First-principles data

## Pd3Te2 in Cmcm, (100) surface, 5.8 Å film
GGA-PBEsol results
N(E) within ~0.2 eV of EF: 0.477 states/eV per atom

## 2H-ScCuO2 in P63/mmc, Na substituting for Cu, 1 in 8
DD-r2SCANH results
theoretical widest gap in the density of states around EF: 3.921 eV
theoretical occupied-unoccupied gap: 3.921 eV
expt.: undoped ScCuO2 (phase not stated): optical gap 3.3 eV